First-principles data

Within r2SCAN meta-GGA, interstitial carbon at the Σ = 5 (310)[001] symmetrical tilt grain boundary in Al₃Sc (L12 structure) (most energetically favourable interstice, solute density of one atom per 1.06 nm²) (remark: not checked against measurements) is found to have a segregation energy from the Al₃Sc lattice interior, interstitial reference site (negative = stable segregation) of -0.86 eV.

Within r2SCAN meta-GGA, interstitial F at the metastable form of the coincidence interface of Al3Sc(111) with N-terminated wurtzite AlN(000-1) (most stable interstitial site, 1.16 nm² per solute atom, 4:13 coincidence of surface unit cells, 13.9° in-plane rotation, strain in AlN of 3.2% and 3.2%) (remark: not checked against measurements; an idealized interface, with no sites tried inside the AlN; the clean interface may be only metastable) is found to have a segregation energy from the Al₃Sc lattice interior, interstitial reference site (negative = stable segregation) of -2.63 eV.

Within GGA-PBEsol, C (interstitial) at the (111) Al₃Sc // (0001) Ti coincidence interface (one solute atom per 0.87 nm², with Ti strained -1.6% and -1.6% to fit a 1:4 surface-cell match at 0° rotation) (remark: not checked against measurements; an idealized interface, with no sites tried inside the Ti) is found to have an interstitial segregation energy from bulk Al₃Sc at the lowest-energy segregation site (negative if exothermic) of -1.40 eV.

interstitial F at the Al₃Sc(111)/N-terminated TiN(111) coincidence interface (most stable interstitial site, 0.87 nm² per solute atom, 1:4 coincidence of surface unit cells, 0° in-plane rotation, strain in TiN of -3.4% and -3.4%) was studied in r2SCAN meta-GGA (remark: not checked against measurements; an idealized interface, with no sites tried inside the TiN), where its segregation energy from the Al₃Sc lattice interior, interstitial reference site (negative = stable segregation) equals -1.17 eV.